{"compound": "SnZrBr6", "space_group": "C2/m", "system": "sheet, 1 layer", "method": "LDA", "calculated bandgap energy [eV]": 1.9}
{"compound": "chalcopyrite CdGeAs₂", "method": "HSE06", "calculated bandgap energy [eV]": 0.5, "expt.": "band gap = 0.53 eV (chalcopyrite, 298 K)"}
{"compound": "Zn₂AuMg₃(110) surface", "space_group": "P4/mmm", "system": "9.3 Å thick film", "method": "WC", "calculated bandgap energy [eV]": 0.0}
{"compound": "NiRu₂IrLa₂", "space_group": "C2/m", "method": "LAK", "calculated bandgap energy [eV]": 0.0}
{"compound": "CsHSe", "system": "(100)-oriented film, roughly 10 angstroms thick, using the ordered phase's crystallographic axes, outermost cesium atoms replaced by thallium", "method": "HISS+SOC", "calculated bandgap energy [eV]": 2.9}
{"compound": "Rh₂Ge(100) surface", "space_group": "Pnma", "system": "10.8 Å thick film", "method": "HISS", "calculated bandgap energy [eV]": 0.0}
{"compound": "Al₂Ga₃InAs₆(100) surface", "space_group": "C2", "system": "6.1 Å thick film", "method": "HSE06", "calculated bandgap energy [eV]": 0.9}
{"compound": "Cs2PbCl6", "space_group": "P-3m1", "system": "(10-10) surface, 6.3 Å film", "method": "HSE06", "calculated bandgap energy [eV]": 3.0}
{"compound": "CaRbF₃(100) surface", "space_group": "P4/mbm", "system": "12.5 Å thick film", "method": "r2SCAN+D3(BJ)-ATM", "calculated bandgap energy [eV]": 6.5, "expt.": "bulk CaRbF3 (Pm-3m): band gap = 10.9 eV"}
{"compound": "Li₄GeO₄", "space_group": "Cmcm", "method": "evGW0@r2SCAN", "calculated bandgap energy [eV]": 7.5}
{"compound": "Rh₂IrTi₃(110) surface", "space_group": "P4/mmm", "system": "8.2 Å thick film", "method": "HISS", "calculated bandgap energy [eV]": 0.0}
{"compound": "SnGaMn", "system": "(001)-oriented film, ~12 Å thick, outermost Sn replaced by Ge", "method": "HSE06", "calculated bandgap energy [eV]": 0.0}